| Crystal | Case | Theory | Result |
|---|---|---|---|
| gaseous ReCl2⁻ | quintet, anion of: rhenium dichloride | ωB97X-D3(BJ) | center–ligand internuclear distance R(Re–Cl) 2.327 Å; Cl–Re–Cl angle 180 deg |
| gaseous ReCl⁺ | sextet, cation of: rhenium monochloride | ωB97X-D3(BJ) | Re-Cl internuclear distance 2.167 Å |
| intermediate in the gas-phase ligand metathesis ReCl$_5$ + AlH$_3$ → ReHCl$_4$ + AlH$_2$Cl | triplet, with both the old and the new bonds, off the path | ωB97X-D3(BJ) | Re-Cl bond length (bond that breaks during the reaction) 2.48 Å; bond order (Mayer) of the Re–Cl bond broken on going from reactants to products 0.51; Al-H bond length (bond that breaks during the reaction) 1.79 Å; bond order (Mayer) of the Al–H bond broken on going from reactants to products 0.32; Re–H distance (bond formed in the reaction) 1.77 Å; Re-H Mayer bond order (bond formed by the reaction) 0.56 |
| gaseous ReCl⁻ | sextet, anion of: rhenium monochloride | ωB97X-D3(BJ) | Re-Cl internuclear distance 2.452 Å |